DFT results

- C on Si's site near the interface of nitrided SiO2 on the polar faces of 4H-SiC, 1.1 Å into the 4H-SiC from interface 2, the C face, (000-1), of 4H-SiC against nitrided SiO2, at a site bonded to 2 C + 2 N: TASK (remark: one site in one model; its depth differs with its charge; the same calculation in HSE06 missed its lab check) defect effective U parameter centered on charge state -3 0.04 eV